{"compound": "otherwise Cl-covered Si(001)-2×1", "system": "reaction AlCl3(g) → AlCl2* + Cl* (dissociative adsorption) at the two atoms of one dimer (bare Si and bare Si), 2.36 nm² cell", "method": "r²SCAN+rVV10", "zero-point correction to the activation barrier (from the adsorbed state) [eV]": -0.01, "zero-point correction to the transition-state energy (relative to the separated reactants) [eV]": 0.03, "zero-point correction to the adsorption energy before reaction [eV]": 0.04, "zero-point correction to the reaction energy (from the separated reactants to the product) [eV]": 0.04}
{"compound": "pristine (111) face of Cu2O", "system": "ordered monolayer of the thiol C10H5F17S (R-SH → RS* + H*, R = 1H,1H,2H,2H-perfluorodecyl, H* on a surface anion)", "method": "r²SCAN+rVV10 on rev-vdW-DF2 geometries", "remark": "not checked against measurements; a non-stoichiometric surface may be more stable; a small difference, which magnifies errors; at one density or more, includes a rearrangement of the surface", "reaction energy per added molecule (on going from 1.61 to 2.15 per nm², negative if favourable) [eV]": -3.5, "reaction energy per added molecule (on going from 2.15 to 3.23 per nm², negative if favourable) [eV]": -2.3}